Relaxed structures from a DFT study of these cases:
- interstitial N in Al3Zr (I4/mmm)
- interstitial N next to a vacancy of Zr in Al3Zr (I4/mmm)
- interstitial N next to a vacancy of Al in Al3Zr (I4/mmm)

They can include metastable forms and reference structures, such as a clean host or a free molecule. Learned potentials proposed many of the starting structures, and made any amorphous part.

A periodic cell (Al150NZr49), relaxed in r2SCAN:
200
Lattice="10.0055 -10.0055 -8.6106 10.0055 10.0055 8.6106 -10.0055 -10.0055 8.6106" pbc="T T T"
Al 8.004 -12.004 -6.459
Al 8.004 -8.002 -6.449
Al 6 -12.003 -4.311
Al 8.004 -10 -4.308
Al 6.004 -8.003 -4.306
Al 10.005 -8.003 -4.306
Al 8.004 -6.003 -4.302
Al 12.009 -6.003 -4.305
Al 6.004 -13.989 -2.151
Al 6.01 -10.015 -2.153
Al 6.006 -6.007 -2.158
Al 10.003 -6.007 -2.158
Zr 3.993 -12.002 -2.053
Zr 4.008 -8.008 -2.038
Zr 8.004 -8.006 -2.048
Zr 12.001 -8.008 -2.038
Zr 4.008 -4.004 -2.042
Zr 8.004 -4.003 -2.045
Zr 12 -4.004 -2.042
Al 0.007 -18.003 0.002
Al 2.013 -16.003 0.009
Al 0.003 -14.005 -0.001
Al 4.025 -13.984 0
Al 1.999 -12.001 -0.005
Al 6.018 -11.98 0.007
Al 8.004 -10.067 0.041
Al -0.001 -10.003 0
Al 4.009 -10.009 0.004
Al 2.002 -8.001 0.002
Al 6.016 -8.027 0.009
Al 9.993 -8.027 0.009
Al 4.003 -6.009 0.002
Al 8.004 -6.013 -0.001
Al 12.006 -6.009 0.002
Al 1.994 -4.003 -0.014
Al 6.003 -4.009 0
Al 10.006 -4.009 0
Al 14.015 -4.003 -0.014
Al 4.002 -2.005 -0.002
Al 8.004 -2.011 0
Al 12.007 -2.005 -0.002
Al 16.011 -2.002 -0.014
Al 6.005 -0.01 0.001
Al 10.004 -0.01 0.001
Zr 0.005 -16.004 2.045
Zr 0.005 -12.004 2.044
Zr 3.989 -11.989 2.048
Zr -0.004 -7.998 2.045
Zr 4.01 -8.014 2.046
Zr 8.004 -8.012 2.048
Zr -0.002 -4.001 2.038
Zr 4 -4.005 2.044
Zr 8.004 -4.009 2.044
Zr 12.009 -4.005 2.044
Zr 0.002 0.001 2.038
Zr 3.998 -0.011 2.042
Zr 8.004 -0.016 2.047
Zr 12.011 -0.011 2.042
Zr 16.007 0.001 2.038
Al 6.099 -10.113 2.146
Al -2.001 -5.997 2.149
Al -2.001 -14.004 2.164
Al 2.015 -14.004 2.165
Al 6.088 -13.847 2.164
Al -2.001 -10.003 2.166
Al 1.998 -9.994 2.165
Al 2.003 -6.006 2.156
Al 6.001 -6.013 2.168
Al 10.007 -6.013 2.168
Al 1.997 -2.005 2.155
Al 6.001 -2.014 2.164
Al 10.008 -2.014 2.164
Al 14.012 -2.005 2.155
Al 2.01 2.009 2.166
Al 5.986 1.969 2.151
Al 10.022 1.969 2.151
Al 13.999 2.009 2.166
Al -4.004 -14.008 4.307
Al 0.002 -14.008 4.307
Al 3.995 -14.007 4.293
Al -2.001 -12.008 4.304
Al 2 -12.001 4.313
Al 5.932 -11.944 4.324
Al -3.999 -10.001 4.309
Al -0.003 -10.001 4.309
Al 3.984 -9.976 4.305
Al 8.004 -9.984 4.296
Al -2.001 -7.999 4.309
Al 1.99 -7.994 4.311
Al 5.994 -8.008 4.299
Al 10.015 -8.008 4.299
Al -3.993 -5.997 4.311
Al -0.009 -5.997 4.311
Al 3.999 -6.001 4.311
Al 8.004 -6.007 4.311
Al 12.01 -6.001 4.311
Al -2.001 -4.001 4.305
Al 1.998 -4.002 4.306
Al 6.002 -4.007 4.309
Al 10.007 -4.007 4.309
Al 14.01 -4.002 4.306
Al 0.003 -1.998 4.3
Al 3.998 -2.005 4.308
Al 8.004 -2.009 4.31
Al 12.011 -2.005 4.308
Al 2.001 -0.001 4.303
Al 5.998 -0.014 4.307
Al 10.011 -0.014 4.307
Al 14.008 -0.001 4.303
Al 4.002 1.998 4.301
Al 8.004 1.965 4.308
Al 12.007 1.998 4.301
Al 6.005 3.977 4.295
Al 10.004 3.977 4.295
Al 14.005 4.002 4.306
Al -4.001 -12.008 6.448
Al -0.001 -12.008 6.448
Al 3.997 -12.001 6.431
Al 8.004 -11.981 6.386
Al 8.004 -7.998 6.428
Al 8.004 -4.002 6.45
Al 8.004 -0.001 6.445
Al 4.008 4.008 6.44
Al 8.004 3.994 6.429
Al 12.001 4.008 6.44
Al -3.99 -7.995 6.455
Al -0.012 -7.995 6.455
Al 3.994 -7.997 6.464
Al -0.001 -3.984 6.459
Al 4.001 -4 6.455
Al 12.008 -4 6.455
Al -0.006 -0.009 6.458
Al 4.004 0.002 6.451
Al 12.005 0.002 6.451
Zr 6.023 6.016 6.514
Zr 9.986 6.016 6.514
Zr -5.993 -9.999 6.572
Zr -2.001 -10.009 6.565
Zr 1.991 -9.999 6.572
Zr 5.999 -9.994 6.566
Zr 10.01 -9.994 6.566
Zr -5.989 -5.988 6.583
Zr -2.001 -5.984 6.583
Zr 1.986 -5.988 6.583
Zr 6 -5.999 6.573
Zr 10.009 -5.999 6.573
Zr -2.001 -2.003 6.564
Zr 2.01 -1.996 6.558
Zr 6.005 -2.001 6.567
Zr 10.004 -2.001 6.567
Zr 6.002 1.999 6.563
Zr 10.007 1.999 6.563
Al -8 -10.002 8.609
Al 3.998 -10.002 8.609
Al 8.004 -10.001 8.607
Al -5.995 -7.997 8.622
Al -2.001 -8.022 8.601
Al 1.993 -7.997 8.622
Al 5.997 -7.998 8.613
Al -3.978 -5.979 8.628
Al -0.024 -5.979 8.628
Al 3.99 -5.998 8.62
Al 8.004 -6 8.613
Al 1.978 -3.979 8.611
Al 6 -4 8.61
Al -0.015 -1.974 8.618
Al 4.004 -1.996 8.605
Al 8.004 -2 8.613
Al 1.995 -0.004 8.614
Al 6.004 0.003 8.611
Al 4.001 2.005 8.612
Al 8.004 2.008 8.607
Al 6.005 4.01 8.597
Al 10.004 4.01 8.597
Al 8.004 6.006 8.592
Al 10.004 8.004 8.597
Al -2.001 -3.878 8.747
Zr 6.005 6.004 10.649
Zr -2.001 -6.111 10.671
Zr -5.97 -5.979 10.66
Zr 1.968 -5.979 10.66
Zr 5.998 -5.999 10.656
Zr 2.014 -1.984 10.659
Zr 5.998 -1.998 10.655
Zr 1.993 1.991 10.657
Zr 6.008 2.007 10.656
Al 3.989 -3.998 10.775
N -2.001 -3.816 10.813
Al -0.085 -3.841 10.775
Al -0.096 -0.107 10.756
Al 4.005 0.011 10.776
Al 4 4 10.767
Al -2.001 -3.987 12.865
Al 2.008 -4.002 12.904
Al 4.003 -1.996 12.923
Al 0.071 -1.939 12.935
Al 2.019 0.029 12.916
Al 4.013 2.011 12.922
Al 2.006 -1.995 15.042
Al 2.01 2.009 15.075

A periodic cell (Al149NZr50), relaxed in r2SCAN:
200
Lattice="10.0055 -10.0055 -8.6106 10.0055 10.0055 8.6106 -10.0055 -10.0055 8.6106" pbc="T T T"
Al 7.984 -11.989 -6.399
Al 7.984 -8.022 -6.399
Al 5.989 -12.004 -4.296
Al 7.976 -10.005 -4.267
Al 5.989 -8.007 -4.296
Al 10.007 -7.985 -4.262
Al 8 -6.003 -4.3
Al 12.009 -5.996 -4.296
Al 6 -6 -2.161
Al 10.005 -5.997 -2.156
Al 5.994 -10.005 -2.149
Zr 3.993 -12.012 -2.04
Zr 3.993 -7.999 -2.04
Zr 7.999 -8 -2.028
Zr 4.002 -4 -2.047
Zr 8.005 -3.997 -2.044
Zr 12.009 -3.997 -2.044
Al 1.993 -16.072 0
Al 0.006 -14.034 0
Al 3.985 -14.018 0
Al 1.995 -12.01 0
Al 5.994 -12.012 0
Al 3.989 -10.005 0
Al 7.999 -10.005 0
Al 1.995 -8.001 0
Al 5.994 -7.999 0
Al 10.007 -8.001 0
Al 0.006 -5.977 0
Al 3.985 -5.993 0
Al 8.001 -5.996 0
Al 12.018 -5.992 0
Al 6.002 -3.999 0
Al 10.008 -3.989 0
Al 14.023 -3.973 0
Al 1.993 -3.939 0
Al 3.999 -2.007 0
Al 8.002 -1.997 0
Al 12.012 -1.994 0
Al 16.11 -1.951 0
N 0.1 0 0
Al 2.04 0 0
Al 5.991 0 0
Al 10.007 0 0
Al 14.059 0 0
Zr -0.01 -16.05 2.037
Zr 0 -12.015 2.043
Zr 3.993 -12.012 2.04
Zr 0 -7.996 2.043
Zr 3.993 -7.999 2.04
Zr 7.999 -8 2.028
Zr -0.01 -3.961 2.037
Zr 4.002 -4 2.047
Zr 8.005 -3.997 2.044
Zr 12.009 -3.997 2.044
Zr 8.001 0 2.046
Zr 12.016 0 2.043
Al 5.994 -10.005 2.149
Al 14.019 -1.994 2.15
Zr 3.992 0 2.057
Zr 16.013 0 2.074
Al 14.019 1.994 2.15
Al -1.997 -14.018 2.158
Al 1.991 -14.024 2.155
Al -1.996 -10.005 2.162
Al 1.997 -10.005 2.167
Al -1.997 -5.993 2.158
Al 1.991 -5.987 2.155
Al 6 -6 2.161
Al 10.005 -5.997 2.156
Al 2.017 -2.009 2.206
Al 6.001 -1.999 2.161
Al 10.008 -1.996 2.162
Zr 0.021 0 2.165
Al 2.017 2.009 2.206
Al 6.001 1.999 2.161
Al 10.008 1.996 2.162
Al -3.999 -14.009 4.303
Al -0.001 -14.011 4.305
Al 4.001 -14.007 4.307
Al -1.999 -12.007 4.304
Al 2 -12.008 4.304
Al 5.989 -12.004 4.296
Al -3.998 -10.005 4.299
Al 0 -10.005 4.304
Al 4 -10.005 4.303
Al 7.976 -10.005 4.267
Al -1.999 -8.004 4.304
Al 2 -8.003 4.304
Al 5.989 -8.007 4.296
Al 10.007 -7.985 4.262
Al -3.999 -6.002 4.303
Al -0.001 -6 4.305
Al 4.001 -6.004 4.307
Al 8 -6.003 4.3
Al 12.009 -5.996 4.296
Al -2.005 -4.002 4.31
Al 2.003 -4.009 4.314
Al 6.006 -4.004 4.308
Al 10.004 -4.006 4.305
Al 14.007 -4.001 4.304
Al 0.001 -2.02 4.348
Al 4.013 -2.006 4.318
Al 8.006 -2.002 4.307
Al 12.006 -2.002 4.306
Al 6.008 0 4.311
Al 10.006 0 4.307
Al 14.006 0 4.308
Al 4.013 2.006 4.318
Al 8.006 2.002 4.307
Al 12.006 2.002 4.306
Al 6.006 4.004 4.308
Al 10.004 4.006 4.305
Al 14.007 4.001 4.304
Al 2.029 0 4.351
Al -4.005 -12.005 6.449
Al 0.002 -12.002 6.449
Al 7.984 -11.989 6.399
Al -4.005 -8.006 6.449
Al 0.002 -8.009 6.449
Al 7.984 -8.022 6.399
Al -4.005 -4.005 6.45
Al 8.009 0 6.448
Al 12.002 0 6.443
Al 4.014 -12 6.461
Zr 6.008 -10.005 6.536
Al 4.014 -8.011 6.461
Al 0 -4.008 6.455
Al 4.007 -4.008 6.456
Al 8.008 -4.012 6.452
Al 11.997 -4.019 6.455
Al -0.001 0 6.458
Al 4.009 0 6.459
Al 4.007 4.008 6.456
Al 8.008 4.012 6.452
Al 11.997 4.019 6.455
Zr -6.013 -10.005 6.554
Zr -2.005 -10.005 6.565
Zr 2.01 -10.005 6.567
Zr -6.003 -6.005 6.564
Zr -2.001 -6.008 6.567
Zr 2.003 -6.009 6.567
Zr 6.004 -6.005 6.564
Zr 9.996 -6.044 6.573
Zr -2.006 -2.006 6.583
Zr 2.006 -2.007 6.58
Zr 6.008 -2.002 6.567
Zr 10.005 -2.009 6.568
Zr 2.006 2.007 6.58
Zr 6.008 2.002 6.567
Zr 10.005 2.009 6.568
Zr 6.004 6.005 6.564
Zr 9.996 6.044 6.573
Al 6.104 -8.054 8.611
Al 9.813 -8.096 8.611
Al -6.007 -7.999 8.611
Al -2.004 -8.008 8.611
Al 2.006 -8.012 8.611
Al -4.004 -6.006 8.611
Al 0.002 -6.016 8.611
Al 4.018 -6.032 8.611
Al 7.981 -5.981 8.611
Al -2.004 -4.009 8.611
Al 2.013 -4.013 8.611
Al 5.999 -4.004 8.611
Al 0.001 -2.005 8.611
Al 4.009 -1.999 8.611
Al 8.007 -2.012 8.611
Al 2.005 0 8.611
Al 6.018 0 8.611
Al 10.003 0 8.611
Al 4.009 1.999 8.611
Al 8.007 2.012 8.611
Al 5.999 4.004 8.611
Al 7.981 5.981 8.611
Al 9.813 8.096 8.611
Zr -2.006 -2.006 10.638
Zr 2.006 -2.007 10.641
Zr 2.006 2.007 10.641
Zr -6.003 -6.005 10.658
Zr -2.001 -6.008 10.654
Zr 2.003 -6.009 10.654
Zr 6.004 -6.005 10.657
Zr 6.008 -2.002 10.654
Zr 6.008 2.002 10.654
Zr 6.004 6.005 10.657
Al -4.005 -4.005 10.772
Al 0 -4.008 10.767
Al 4.007 -4.008 10.765
Al -0.001 0 10.764
Al 4.009 0 10.762
Al 4.007 4.008 10.765
Al -2.005 -4.002 12.911
Al 2.003 -4.009 12.907
Al 0.001 -2.02 12.873
Al 4.013 -2.006 12.904
Al 2.029 0 12.87
Al 4.013 2.006 12.904
Al 2.017 -2.009 15.015
Al 2.017 2.009 15.015
Zr 0.021 0 15.056

A periodic cell (Al149NZr50), relaxed in r2SCAN:
200
Lattice="10.0055 -10.0055 -8.6106 10.0055 10.0055 8.6106 -10.0055 -10.0055 8.6106" pbc="T T T"
Al 8.002 -12.007 -6.452
Al 8.005 -8.005 -6.448
Al 12.005 -8.002 -6.447
Al 6.001 -12.007 -4.307
Al 8.001 -10.005 -4.309
Al 5.997 -8.001 -4.304
Al 10.007 -8.004 -4.307
Al 8.009 -6.007 -4.303
Al 12.007 -6.003 -4.304
Al 6 -14.007 -2.167
Al 6 -10.006 -2.167
Al 6.009 -6.009 -2.151
Al 10.007 -6.003 -2.161
Zr 4.003 -16.005 -2.043
Zr 3.999 -12.007 -2.046
Zr 8.002 -12.007 -2.048
Zr 4.003 -8.008 -2.043
Zr 8.008 -8.009 -2.04
Zr 4.023 -4.024 -2.014
Zr 8.007 -4.003 -2.041
Zr 12.007 -4.002 -2.045
Zr 16.01 -3.996 -2.042
Al -0.006 -17.994 0.014
Al 2.001 -15.999 0.003
Al -0.001 -14.004 0.001
Al 3.999 -14.007 0.001
Al 1.999 -12.007 -0.001
Al 5.994 -12.007 -0.006
Al -0.001 -10.009 0.001
Al 3.999 -10.006 0.001
Al 8.001 -10.007 -0.003
Al 2.001 -8.014 0.003
Al 6.002 -8.005 0.002
Al 10.007 -8.012 0.003
Al -0.006 -6.019 0.014
Al 4.01 -6.01 0.006
Al 8.004 -6.004 0.002
Al 12.008 -6.006 0.001
Al 2.001 -4.003 -0.005
Al 6.01 -4.008 0.008
Al 10.008 -4.005 0.002
Al 14.007 -4.007 -0.001
Al 3.99 -2.001 -0.01
Al 8.016 -2.001 0.005
Al 12.007 -2.001 0
Al 16.011 -2.001 -0.004
Al 6.01 0.006 0.008
Al 10.008 0.002 0.002
Al 18.005 0.001 0
Zr -0.002 -16.005 2.047
Zr 4 -16.007 2.047
Zr -0.007 -12.007 2.047
Zr 4.001 -12.007 2.044
Zr 7.983 -12.007 2.016
Zr -0.002 -8.008 2.047
Zr 4 -8.007 2.047
Zr 8.001 -7.998 2.039
Zr 0.001 -3.998 2.035
Zr 4 -4 2.041
Zr 8.008 -4.004 2.046
Zr 12.006 -4.01 2.045
Zr 0.001 -0.004 2.035
Zr 4 -0.002 2.041
Zr 8.008 0.002 2.046
Zr 12.006 0.008 2.045
Zr 16.006 0.001 2.042
Al -2.003 -14.007 2.165
Al 2 -14.005 2.163
Al -2.003 -10.006 2.165
Al 2 -10.009 2.163
Al 6.004 -10.004 2.172
Al 9.978 -10.029 2.166
Al -2 -6.002 2.163
Al 1.999 -6.006 2.164
Al 6.004 -6.005 2.168
Al 10.008 -6.013 2.168
Al 1.999 -2.001 2.163
Al 6.006 -2.001 2.159
Al 10.01 -2.001 2.163
Al 14.005 -2.001 2.159
Al 6.004 2.003 2.168
Al 10.008 2.011 2.168
Al 14.002 2.011 2.167
Al -4.005 -14.03 4.309
Al -0.004 -14.005 4.308
Al 4.006 -14.003 4.307
Al -2.019 -12.007 4.314
Al 2 -12.007 4.308
Al 6.031 -12.007 4.299
Al -4.005 -9.983 4.309
Al -0.004 -10.008 4.308
Al 4.006 -10.01 4.307
Al 8.056 -10.036 4.302
Al -1.997 -8 4.308
Al 2.002 -8.004 4.307
Al 6.021 -8.022 4.307
Al 9.987 -8.033 4.317
Al -4.008 -6.007 4.307
Al 0.001 -6.003 4.304
Al 4.006 -6.01 4.303
Al 8.005 -6.003 4.307
Al 12.003 -6.028 4.311
Al -2.005 -4.003 4.301
Al 2.002 -4.003 4.297
Al 6.006 -4.002 4.302
Al 10.008 -4.008 4.306
Al 14.005 -4.007 4.304
Al -0.001 -2.001 4.298
Al 4.003 -2.001 4.298
Al 8.006 -2.001 4.305
Al 12.006 -2.001 4.306
Al 2.002 0.001 4.297
Al 6.006 0 4.302
Al 10.008 0.006 4.306
Al 14.005 0.005 4.304
Al 4.006 2.008 4.303
Al 8.005 2.001 4.307
Al 12.003 2.026 4.311
Al 6.021 4.019 4.307
Al 9.987 4.031 4.317
Al 14 4.039 4.309
Al 4.005 -12.007 6.447
Al 0.002 -8.004 6.45
Al 4.006 -8.008 6.444
Al 0 -3.999 6.438
Al 4.001 -4 6.439
Al 8.006 -4.001 6.445
Al 0 -0.003 6.438
Al 4.001 -0.002 6.439
Al 8.006 -0.001 6.445
Al 4.006 4.006 6.444
Al -4.001 -12.007 6.497
Al 0.001 -12.007 6.452
Al -3.997 -7.998 6.459
Al 7.994 -7.996 6.451
Al 12.006 -4.002 6.451
Al 12.006 0 6.451
Al 7.994 3.994 6.451
Al 12.011 3.998 6.478
Zr -5.982 -9.983 6.597
Zr -1.998 -10.004 6.57
Zr 2.002 -10.005 6.566
Zr 6.005 -10.012 6.568
Zr 9.993 -9.949 6.617
Zr -1.997 -5.998 6.57
Zr 2.001 -6.004 6.564
Zr 5.999 -5.997 6.568
Zr 10.005 -5.999 6.569
Zr 1.999 -2.001 6.552
Zr 6.007 -2.001 6.561
Zr 10.007 -2.001 6.563
Zr 2.001 2.001 6.564
Zr 5.999 1.995 6.568
Zr 10.005 1.997 6.569
Zr 9.993 5.947 6.617
Al -8.004 -10.005 8.606
Al 4.001 -10.001 8.61
Al -5.996 -7.998 8.617
Al -2.001 -8.003 8.613
Al 2.002 -8.002 8.612
Al 6 -8.005 8.608
Al -4.003 -6.003 8.613
Al 0.002 -5.996 8.614
Al 3.999 -6.005 8.61
Al 8.004 -5.999 8.61
Al -2.005 -4.001 8.608
Al 2.001 -3.999 8.585
Al 6.007 -4.002 8.606
Al -0.001 -2.001 8.596
Al 4.006 -2.001 8.583
Al 8.007 -2.001 8.607
Al 2.001 -0.003 8.585
Al 6.007 -0.001 8.606
Al 3.999 2.002 8.61
Al 8.004 1.997 8.61
Al 6 4.002 8.608
Al 7.999 6.003 8.611
Al 10.009 8.004 8.583
Zr -2.005 -6.009 10.65
Zr 1.993 -5.973 10.662
Zr 6.009 -6.009 10.655
Al 4.026 -4.019 10.728
Zr 2.022 -2.001 10.661
Zr 5.997 -2.001 10.655
Al 4.026 0.017 10.728
Zr 1.993 1.97 10.662
Zr 6.009 2.007 10.655
Zr 6 6.002 10.653
Al -4.002 -4.004 10.782
Al -0.027 -3.979 10.777
Al 3.997 3.992 10.778
N 2.163 -2.001 12.819
Al -1.949 -3.971 12.913
Al 1.917 -3.964 12.931
Al 4.113 -2.001 12.94
Al 1.917 -0.038 12.931
Al 3.995 1.965 12.92
Al 1.941 -2.001 14.825
Al -1.947 -2.001 14.979
Al 2.005 2.006 15.089

A periodic cell (Al149NZr50), relaxed in r2SCAN:
200
Lattice="10.0055 -10.0055 -8.6106 10.0055 10.0055 8.6106 -10.0055 -10.0055 8.6106" pbc="T T T"
Al 8.012 -8.017 -6.456
Al 5.995 -12.007 -4.31
Al 8.002 -10.013 -4.303
Al 6.007 -8.01 -4.305
Al 10.005 -8.012 -4.301
Al 8.012 -6.013 -4.3
Al 11.999 -6.013 -4.3
Al 5.995 -14.004 -2.161
Al 5.995 -10.009 -2.161
Al 10.005 -10.002 -2.155
Al 6.008 -6.007 -2.153
Zr 3.987 -12.007 -2.056
Al 10.005 -6.013 -2.146
Zr 3.999 -16.009 -2.048
Zr 3.999 -8.004 -2.048
Zr 8.004 -8.013 -2.039
Zr 4.02 -4.001 -2.039
Zr 8.01 -4.007 -2.039
Zr 12.001 -4.007 -2.039
Zr 15.991 -4.001 -2.039
Al 1.994 -16.016 -0.005
Al 3.979 -14.014 -0.003
Al 1.988 -12.007 -0.005
Al 5.944 -12.007 -0.028
Al 3.979 -9.999 -0.003
Al 7.961 -10.004 -0.001
Al 10.005 -8.053 0.007
Al 1.994 -7.997 -0.005
Al 5.994 -7.999 0.007
Al 4.003 -6 -0.002
Al 8.006 -6.019 0.009
Al 12.004 -6.019 0.009
Al 1.998 -3.994 -0.017
Al 6.012 -4.009 0.004
Al 10.005 -4.008 0.001
Al 13.999 -4.009 0.004
Al 4.003 -2.001 -0.005
Al 8.01 -2.001 0.004
Al 12.001 -2.001 0.004
Al 16.008 -2.001 -0.005
Al 6.012 0.006 0.004
Al 13.999 0.006 0.004
Zr 0 -16.02 2.044
Zr 3.979 -16.024 2.044
Zr 0 -12.007 2.046
Zr 3.979 -12.007 2.044
Zr 7.85 -12.007 2.037
Zr 0 -7.993 2.044
Zr 3.979 -7.989 2.044
Zr 0 -3.991 2.037
Zr 4.002 -4 2.042
Zr 8.009 -4.011 2.045
Zr 12.002 -4.011 2.045
Zr 16.009 -4 2.042
Zr 0 -0.011 2.037
Zr 4.002 -0.003 2.042
Zr 8.009 0.009 2.045
Zr 12.002 0.009 2.045
Zr 16.009 -0.003 2.042
Zr 8.014 -8.04 2.05
Al -2.002 -2.001 2.147
Al 2.002 -2.001 2.147
Al -1.987 -14.015 2.163
Al 1.987 -14.015 2.163
Al 5.942 -14.041 2.155
Al -1.987 -9.998 2.163
Al 1.987 -9.998 2.163
Al 5.942 -9.972 2.155
Al -1.993 -5.991 2.155
Al 1.993 -5.991 2.155
Al 6.005 -6.01 2.163
Al 10.005 -6.031 2.157
Al 6.008 -2.001 2.16
Al 10.005 -2.001 2.16
Al 14.003 -2.001 2.16
Al 1.993 1.988 2.155
Al 6.005 2.007 2.163
Al 10.005 2.029 2.157
Al 14.006 2.007 2.163
Al -3.976 -14.017 4.309
Al 0 -14.014 4.31
Al 3.976 -14.017 4.309
Al -1.992 -12.007 4.309
Al 1.992 -12.007 4.309
Al 5.955 -12.007 4.307
Al -3.976 -9.996 4.309
Al 0 -9.999 4.31
Al 3.976 -9.996 4.309
Al 7.925 -10.008 4.336
Al -1.993 -7.994 4.311
Al 1.993 -7.994 4.311
Al 5.994 -8.004 4.303
Al 10.005 -7.999 4.331
Al -3.998 -5.997 4.306
Al 0 -5.996 4.31
Al 3.998 -5.997 4.306
Al 8.002 -6.011 4.302
Al 12.009 -6.011 4.302
Al -2.003 -3.995 4.307
Al 2.003 -3.995 4.307
Al 6.008 -4.005 4.3
Al 10.005 -4.012 4.3
Al 14.003 -4.005 4.3
Al 0 -2.001 4.309
Al 4.01 -2.001 4.301
Al 8.011 -2.001 4.299
Al 12 -2.001 4.299
Al 2.003 -0.007 4.307
Al 6.008 0.002 4.3
Al 10.005 0.01 4.3
Al 14.003 0.002 4.3
Al 3.998 1.995 4.306
Al 8.002 2.009 4.302
Al 12.009 2.009 4.302
Al 5.994 4.002 4.303
Al 10.005 3.997 4.331
Al 14.017 4.002 4.303
Al -3.988 -12.007 6.449
Al 3.988 -12.007 6.449
Al 7.997 -8.01 6.448
Al 4.011 -3.999 6.449
Al 8.01 -4.006 6.443
Al 12 -4.006 6.443
Al 4.011 -0.003 6.449
Al 8.01 0.004 6.443
Al 12 0.004 6.443
Al 7.997 4.007 6.448
Al 12.014 4.007 6.448
Al 0 -12.007 6.452
Zr 10.005 -9.999 6.536
Al -3.997 -8 6.458
Al 0 -7.994 6.464
Al 3.997 -8 6.458
Al 0 -4.005 6.455
Al 3.997 3.998 6.458
Zr 10.005 5.997 6.536
Zr -5.985 -10.007 6.572
Zr -1.996 -10 6.572
Zr 1.996 -10 6.572
Zr 5.985 -10.007 6.572
Zr -2.002 -5.995 6.572
Zr 2.002 -5.995 6.572
Zr 6.006 -6.004 6.562
Zr 10.005 -6.007 6.562
Zr -2.002 -2.001 6.589
Zr 2.002 -2.001 6.589
Zr 6.018 -2.001 6.555
Zr 10.005 -2.001 6.558
Zr 2.002 1.993 6.572
Zr 6.006 2.001 6.562
Zr 10.005 2.005 6.562
Al -8.007 -10.013 8.594
Al 0 -9.999 8.612
Al 8.007 -10.013 8.594
Al -6.003 -8.008 8.608
Al -1.999 -7.989 8.619
Al 1.999 -7.989 8.619
Al 6.003 -8.008 8.608
Al 10.005 -8.015 8.602
Al -4.012 -6.008 8.618
Al 0 -5.954 8.618
Al 4.012 -6.008 8.618
Al 8.011 -6.01 8.606
Al -2.045 -4.004 8.609
Al 2.045 -4.004 8.609
Al 6.026 -4.009 8.607
Al 10.005 -4.006 8.609
Al 4.062 -2.001 8.583
Al 8.017 -2.001 8.606
Al 2.045 0.001 8.609
Al 6.026 0.006 8.607
Al 10.005 0.004 8.609
Al 4.012 2.006 8.618
Al 8.011 2.008 8.606
Al 6.003 4.006 8.608
Al 10.005 4.013 8.602
Al 8.007 6.011 8.594
Al 10.005 8.004 8.57
Al 0 -2.001 8.652
N 0 -2.001 10.631
Zr 2.155 -2.001 10.648
Zr -1.991 -5.968 10.661
Zr 1.991 -5.968 10.661
Zr 6.027 -6.019 10.655
Zr 6.027 -2.001 10.654
Zr 1.991 1.966 10.661
Zr 6.027 2.017 10.655
Al 4.064 -4.036 10.765
Al 4.064 0.034 10.765
Al 4.001 3.996 10.774
Al 0 -3.889 11.125
Al 0 -0.114 11.125
Al -2.081 -3.999 12.947
Al 2.081 -3.999 12.947
Al 4.05 -2.001 12.917
Al 2.081 -0.003 12.947
Al 4.011 2.002 12.914
Al -1.994 -2.001 14.965
Al 1.994 -2.001 14.965
Al 2.008 1.996 15.059
